DFT results

compound	space group	system	method	remark	result	experiment
Ruddlesden-Popper SnBa<sub>2</sub>O<sub>4</sub>	I4/mmm, tetragonal	-	r2SCAN	-	lattice thermal conductivity in its best direction at 300 K by the Boltzmann equation in r2SCAN 6.69 W/(m K)	-
HgCu<sub>2</sub>SiTe<sub>4</sub>	I-42m, tetragonal	-	r²SCAN+rVV10	-	lattice thermal conductivity in its best direction at 300 K by the Boltzmann equation in r2SCAN 2.80 W/(m K)	-
Ba3In2O6	I4/mmm	-	r2SCAN	-	lattice thermal conductivity in its best direction at 300 K by the Boltzmann equation in r2SCAN 2.62 W/(m K)	-
chalcopyrite BeGeAs<sub>2</sub>	-	-	r2SCAN	-	lattice thermal conductivity in its best direction at 300 K by the Boltzmann equation in r2SCAN 46.57 W/(m K)	-
Ti<sub>3</sub>SiO<sub>8</sub>	P-43m, cubic	-	r2SCAN	-	lattice thermal conductivity in its best direction at 300 K by the Boltzmann equation in r2SCAN 3.75 W/(m K)	-
Be<sub>2</sub>MgSe<sub>3</sub>	Cmc2<sub>1</sub>, orthorhombic	temperature: 300	r²SCAN+rVV10	-	lattice thermal conductivity in its best direction at 300 K by the Boltzmann equation in r2SCAN 20.75 W/(m K); mean lattice thermal conductivity with one isotope of each element at 300 K by the Boltzmann equation in r2SCAN 21.89 W/(m K); share of the heat-carrying phonons' scattering that is by four-phonon collisions at 300 K by the Boltzmann equation in r2SCAN 7.0 %; free path beyond which half of the heat is carried at 300 K by the Boltzmann equation in r2SCAN 168.6 nm; lattice thermal conductivity along a at 300 K by the Boltzmann equation in r2SCAN 17.53 W/(m K); lattice thermal conductivity along b at 300 K by the Boltzmann equation in r2SCAN 20.41 W/(m K)	-
InMg<sub>2</sub>PN<sub>4</sub>	Pmn2<sub>1</sub>, orthorhombic	-	r2SCAN	-	lattice thermal conductivity in its best direction at 300 K by the Boltzmann equation in r2SCAN 33.75 W/(m K)	-
Zn<sub>7</sub>MgO<sub>8</sub>	P3m1, trigonal	temperature: 300	r2SCAN	-	lattice thermal conductivity in its best direction at 300 K by the Boltzmann equation in r2SCAN 32.14 W/(m K); mean lattice thermal conductivity with one isotope of each element at 300 K by the Boltzmann equation in r2SCAN 31.13 W/(m K); share of the heat-carrying phonons' scattering that is by four-phonon collisions at 300 K by the Boltzmann equation in r2SCAN 10.1 %; free path beyond which half of the heat is carried at 300 K by the Boltzmann equation in r2SCAN 151.8 nm; lattice thermal conductivity along a at 300 K by the Boltzmann equation in r2SCAN 27.14 W/(m K); lattice thermal conductivity along b at 300 K by the Boltzmann equation in r2SCAN 27.14 W/(m K)	-
Mg<sub>5</sub>SeS<sub>4</sub>	R-3m, rhombohedral	temperature: 300	r2SCAN	-	lattice thermal conductivity in its best direction at 300 K by the Boltzmann equation in r2SCAN 6.83 W/(m K); mean lattice thermal conductivity with one isotope of each element at 300 K by the Boltzmann equation in r2SCAN 6.37 W/(m K); share of the heat-carrying phonons' scattering that is by four-phonon collisions at 300 K by the Boltzmann equation in r2SCAN 14.2 %; free path beyond which half of the heat is carried at 300 K by the Boltzmann equation in r2SCAN 11.5 nm; lattice thermal conductivity along a at 300 K by the Boltzmann equation in r2SCAN 6.83 W/(m K); lattice thermal conductivity along b at 300 K by the Boltzmann equation in r2SCAN 6.83 W/(m K)	-
AlGaP<sub>2</sub>	P-4m2, tetragonal	-	r2SCAN	-	lattice thermal conductivity in its best direction at 300 K by the Boltzmann equation in r2SCAN 57.24 W/(m K)	-
alumotantite (TaAlO<sub>4</sub>)	-	-	r2SCAN	-	lattice thermal conductivity in its best direction at 300 K by the Boltzmann equation in r2SCAN 13.99 W/(m K)	-
Al<sub>4</sub>Fe<sub>2</sub>O<sub>9</sub>	P-3c1, trigonal	temperature: 300	r2SCAN	without scattering by spins	lattice thermal conductivity in its best direction at 300 K by the Boltzmann equation in r2SCAN 14.90 W/(m K); mean lattice thermal conductivity with one isotope of each element at 300 K by the Boltzmann equation in r2SCAN 13.80 W/(m K); lattice thermal conductivity along a at 300 K by the Boltzmann equation in r2SCAN 13.15 W/(m K); lattice thermal conductivity along b at 300 K by the Boltzmann equation in r2SCAN 13.15 W/(m K); lattice thermal conductivity along c at 300 K by the Boltzmann equation in r2SCAN 14.90 W/(m K)	-
BiKO<sub>2</sub>	C2/c, monoclinic	-	r2SCAN	-	lattice thermal conductivity in its best direction at 300 K by the Boltzmann equation in r2SCAN 3.89 W/(m K)	-
InZn<sub>3</sub>CuS<sub>5</sub>	P1, triclinic	-	r2SCAN	-	lattice thermal conductivity in its best direction at 300 K by the Boltzmann equation in r2SCAN 12.93 W/(m K)	-
In<sub>3</sub>CuP<sub>2</sub>Te<sub>2</sub>	P-4m2, tetragonal	-	r2SCAN	-	lattice thermal conductivity in its best direction at 300 K by the Boltzmann equation in r2SCAN 12.71 W/(m K); rise in the lattice thermal conductivity in r2SCAN at 300 K with one isotope of each element 1.47 %	-
Sr2ZnAsN	P21/m	-	r²SCAN+rVV10	-	lattice thermal conductivity in its best direction at 300 K by the Boltzmann equation in r2SCAN 5.68 W/(m K)	-
BaB<sub>2</sub>S<sub>4</sub>	Cc, monoclinic	-	r²SCAN+rVV10	-	lattice thermal conductivity in its best direction at 300 K by the Boltzmann equation in r2SCAN 2.78 W/(m K)	-
rhombohedral LaAlO3	R-3c	-	r2SCAN	-	lattice thermal conductivity in its best direction at 300 K by the Boltzmann equation in r2SCAN 11.26 W/(m K)	-
PtCs<sub>2</sub>C<sub>2</sub>	P-3m1, trigonal	-	r2SCAN	-	lattice thermal conductivity in its best direction at 300 K by the Boltzmann equation in r2SCAN 15.45 W/(m K); share of the lattice thermal conductivity in r2SCAN at 300 K that is left in grains of 50 nm 74.1 %	-
Bi<sub>2</sub>CaTe<sub>4</sub>	R-3m, rhombohedral	-	r²SCAN+rVV10	-	lattice thermal conductivity in its best direction at 300 K by the Boltzmann equation in r2SCAN 2.74 W/(m K)	-
SrZnCl4	I41/a	-	r2SCAN	-	lattice thermal conductivity in its best direction at 300 K by the Boltzmann equation in r2SCAN 1.48 W/(m K)	-
BiRbTe<sub>2</sub>	R-3m, rhombohedral	-	r²SCAN+rVV10	-	lattice thermal conductivity in its best direction at 300 K by the Boltzmann equation in r2SCAN 1.71 W/(m K)	-
Ga<sub>3</sub>CuAs<sub>2</sub>Te<sub>2</sub>	P-4m2, tetragonal	-	r²SCAN+rVV10	-	lattice thermal conductivity in its best direction at 300 K by the Boltzmann equation in r2SCAN 15.68 W/(m K)	-
MgCdO2	R-3m	-	r2SCAN	-	lattice thermal conductivity in its best direction at 300 K by the Boltzmann equation in r2SCAN 9.04 W/(m K)	-
monoclinic Cu2SiS3	Cc	temperature: 300	r2SCAN	-	lattice thermal conductivity in its best direction at 300 K by the Boltzmann equation in r2SCAN 5.06 W/(m K); mean lattice thermal conductivity with one isotope of each element at 300 K by the Boltzmann equation in r2SCAN 4.46 W/(m K); share of the heat-carrying phonons' scattering that is by four-phonon collisions at 300 K by the Boltzmann equation in r2SCAN 12.6 %; free path beyond which half of the heat is carried at 300 K by the Boltzmann equation in r2SCAN 128.7 nm; lattice thermal conductivity along a at 300 K by the Boltzmann equation in r2SCAN 4.88 W/(m K); lattice thermal conductivity along b at 300 K by the Boltzmann equation in r2SCAN 4.14 W/(m K)	thermal conductivity 1.2 W/(m K) (low-temperature allotrope, polycrystal, 298 K)
CoLaN<sub>3</sub>	C2/m, monoclinic	-	r2SCAN	-	lattice thermal conductivity in its best direction at 300 K by the Boltzmann equation in r2SCAN 4.02 W/(m K)	-
VMg<sub>2</sub>N<sub>3</sub>	Cmc2<sub>1</sub>, orthorhombic	-	r²SCAN+rVV10	-	lattice thermal conductivity in its best direction at 300 K by the Boltzmann equation in r2SCAN 38.06 W/(m K)	-
Al<sub>2</sub>SbAs	I-42d, tetragonal	-	r²SCAN+rVV10	-	lattice thermal conductivity in its best direction at 300 K by the Boltzmann equation in r2SCAN 43.19 W/(m K)	-
ZnLiAsO<sub>4</sub>	Imma, orthorhombic	-	r2SCAN	-	lattice thermal conductivity in its best direction at 300 K by the Boltzmann equation in r2SCAN 10.23 W/(m K)	-
HgCu<sub>2</sub>SiS<sub>4</sub>	I-42m, tetragonal	-	r²SCAN+rVV10	-	lattice thermal conductivity in its best direction at 300 K by the Boltzmann equation in r2SCAN 1.86 W/(m K)	-
AlCdSbSe	R3m, rhombohedral	-	r²SCAN+rVV10	-	lattice thermal conductivity in its best direction at 300 K by the Boltzmann equation in r2SCAN 9.31 W/(m K)	-
ZnMg<sub>2</sub>S<sub>3</sub>	Cmc2<sub>1</sub>, orthorhombic	temperature: 300	r2SCAN	-	lattice thermal conductivity in its best direction at 300 K by the Boltzmann equation in r2SCAN 15.87 W/(m K); mean lattice thermal conductivity with one isotope of each element at 300 K by the Boltzmann equation in r2SCAN 14.73 W/(m K); share of the heat-carrying phonons' scattering that is by four-phonon collisions at 300 K by the Boltzmann equation in r2SCAN 9.5 %; free path beyond which half of the heat is carried at 300 K by the Boltzmann equation in r2SCAN 102.8 nm; lattice thermal conductivity along a at 300 K by the Boltzmann equation in r2SCAN 12.75 W/(m K); lattice thermal conductivity along b at 300 K by the Boltzmann equation in r2SCAN 13.82 W/(m K)	-